Calculated properties

Calculations on B on Nb's site in amorphous NbN (mean over sites) with RPBE on r2SCAN geometries (remark: not checked against measurements; a learned potential made the glass; some hops differ from the host atom's; only 2 sites gave a value; sites were chosen for an easy hop of the host's atom) yield an impurity–vacancy binding energy with a neighboring V_Nb (positive values mean attraction) of 0.01 eV and an activation energy of the vacancy hop relative to that of Nb itself (difference in barriers minus vacancy binding) of -0.89 eV.